DFT results

Compound & System & Functional & Remark & Isotropic ²⁹Si hyperfine parameter A_iso [MHz] & ²⁹Si anisotropic hyperfine parameter b (with A∥ = a + 2b) [MHz] \\
\hline
diamond cubic Si & Ruᵢ center, charge +1, spin 1/2, about D2d symmetry, nucleus: Si with 4 Si at 2.36 Å, 6.11 Å from the atom with the most spin, mean of 8 alike & DD-PBE0 on HSE06 geometries & the isotropic part lacks core polarization & -1.44 & -0.74 \\